First-principles data

According to r2SCAN+SOC, TlTeS (P1) has a hole conductivity effective mass (directional harmonic mean) of 0.330 m₀. At the DFT-HSE06 level, Mo4NbTaW2 (No. 123) shows a density of states within about 0.2 eV of the Fermi energy of 0.353 states/eV per atom. According to DFT-HSE06, Ca2AuP (R3m) (on the lattice of Ba2AuP) has a theoretical direct gap E_g,dir of 1.878 eV. At the DFT-r2SCAN level, Al6Y2Zn (No. 12) shows a density of 3.924 g/cm^3, an average nearest-neighbor distance ⟨d_NN⟩ of 2.722 Å, a lattice parameter along the a axis of 10.05 Å, a lattice parameter b of 5.801 Å, a cell length c of 5.882 Å and a β (conventional cell) of 90.02 deg.